Formula  System  Theory  Remark  Result
reaction of [Cu(H$_{2}$O)$_{4}$]⁺ with CH$_{2}$N$_{5}$⁻ in water yielding dissolved [Cu(CH$_{2}$N$_{5}$)(H$_{2}$O)] plus 3 H$_{2}$O  ligand, in any protonation state: 5-aminotetrazolate  DLPNO-CCSD(T)/CBS//B3LYP-D4 plus ωB97M-V/SMD solvation with no outer waters  the same calculation in ωB97M-V/SMD missed its lab check; the method's mean absolute error on like measurements is 9.5 log units  log K for binding at 25 °C 13.9
aqueous-phase ligand substitution [Sn(H$_{2}$O)$_{5}$]²⁺ + C$_{2}$O$_{4}$²⁻ → [Sn(C$_{2}$O$_{4}$)(H$_{2}$O)$_{2}$] + 3 H$_{2}$O  ligand, in any protonation state: oxalate  ωB97M-V/SMD//B3LYP-D4 with 12 explicit outer waters  this method missed its lab check; the method's mean absolute error on like measurements is 1.8 log units  log K for binding at 25 °C 6.2; standard Gibbs free energy of reaction at 25 °C -35.5 kJ mol⁻¹
NH$_{3}$ binding to [Ga(NH$_{3}$)$_{3}$(H$_{2}$O)$_{3}$]³⁺ in water (giving [Ga(NH$_{3}$)$_{4}$(H$_{2}$O)$_{2}$]³⁺ + H$_{2}$O)  -  ωB97M-V/C-PCM//B3LYP-D4 with no outer waters  the same calculation in ωB97M-V/SMD missed its lab check  log K for binding at 25 °C 7.9
the aqueous equilibrium [Zn(H2O)6]²⁺ + H2PO4⁻ ⇌ [Zn(H2PO4)(H2O)5]⁺ + H2O  ligand, in any protonation state: phosphate  r2SCAN-D4/SMD//B3LYP-D4 with no outer waters  the same calculation in ωB97M-V/SMD missed its lab check; the method's mean absolute error on like measurements is 8.8 log units  log K for binding at 25 °C 5.6
reaction [In(H$_{2}$O)$_{6}$]³⁺ + CH$_{3}$S⁻ ⇌ [In(CH$_{3}$S)(H$_{2}$O)$_{5}$]²⁺ + H$_{2}$O in aqueous solution  ligand, in any protonation state: methanethiolate  PBE0-D3(BJ)/SMD//B3LYP-D4 with 12 explicit outer waters  the same calculation in ωB97M-V/SMD missed its lab check; the method's mean absolute error on like measurements is 2.2 log units; a structure keeps a stray imaginary mode  log K for binding at 25 °C 11.7
reaction [Ru(H$_{2}$O)$_{6}$]³⁺ + C$_{5}$H$_{8}$NO$_{2}$⁻ ⇌ [Ru(C$_{5}$H$_{8}$NO$_{2}$)(H$_{2}$O)$_{4}$]²⁺ + 2 H$_{2}$O in aqueous solution  ligand, in any protonation state: L-prolinate  ωB97M-V/SMD//B3LYP-D4 with 12 explicit outer waters  this method missed its lab check; the method's mean absolute error on like measurements is 1.8 log units  log K for binding at 25 °C 15.7; standard Gibbs free energy of reaction at 25 °C -89.4 kJ mol⁻¹
complexation equilibrium [Cu(NH$_{3}$)$_{5}$]²⁺ + NH$_{3}$ ⇄ [Cu(NH$_{3}$)$_{6}$]²⁺ in water  -  ωB97M-V/C-PCM//B3LYP-D4 with no outer waters  the same calculation in ωB97M-V/SMD missed its lab check  log K for binding at 25 °C -1.8
aqueous equilibrium [Ru(SO4)(H2O)5]⁺ + SO4²⁻ ⇌ [Ru(SO4)2(H2O)4]⁻ + H2O  ligand, in any protonation state: sulfate  r2SCAN-D4/SMD//B3LYP-D4 with no outer waters  the same calculation in ωB97M-V/SMD missed its lab check; the method's mean absolute error on like measurements is 8.8 log units  log K for binding at 25 °C 16.7
reaction [Sc(H$_{2}$O)$_{7}$]³⁺ + C$_{4}$H$_{4}$O$_{6}$²⁻ ⇌ [Sc(C$_{4}$H$_{4}$O$_{6}$)(H$_{2}$O)$_{4}$]⁺ + 3 H$_{2}$O in aqueous solution  ligand, in any protonation state: L-tartrate  LC-ωPBE-D3(BJ)/SMD//B3LYP-D4 with no outer waters  the same calculation in ωB97M-V/SMD missed its lab check; the method's mean absolute error on like measurements is 8.8 log units  log K for binding at 25 °C 19.7
reaction [Y(H$_{2}$O)$_{8}$]³⁺ + H$_{2}$PO$_{4}$⁻ ⇌ [Y(H$_{2}$PO$_{4}$)(H$_{2}$O)$_{7}$]²⁺ + H$_{2}$O in aqueous solution  ligand, in any protonation state: phosphate  LC-ωPBE-D3(BJ)/SMD//B3LYP-D4 with no outer waters  the same calculation in ωB97M-V/SMD missed its lab check; the method's mean absolute error on like measurements is 8.8 log units  log K for binding at 25 °C 5.9
the aqueous equilibrium [Cu(H2O)6]²⁺ + CN⁻ ⇌ [Cu(CN)(H2O)4]⁺ + 2 H2O  ligand, in any protonation state: cyanide  r2SCAN-D4/SMD//B3LYP-D4 with 12 explicit outer waters  the same calculation in ωB97M-V/SMD missed its lab check; the method's mean absolute error on like measurements is 1.9 log units  log K for binding at 25 °C 13.4
reaction [Ga(H$_{2}$O)$_{6}$]³⁺ + C$_{6}$H$_{5}$O⁻ ⇌ [Ga(C$_{6}$H$_{5}$O)(H$_{2}$O)$_{5}$]²⁺ + H$_{2}$O in aqueous solution  ligand, in any protonation state: phenolate  r2SCAN-D4/SMD//B3LYP-D4 with 12 explicit outer waters  the same calculation in ωB97M-V/SMD missed its lab check; the method's mean absolute error on like measurements is 1.9 log units  log K for binding at 25 °C 3.6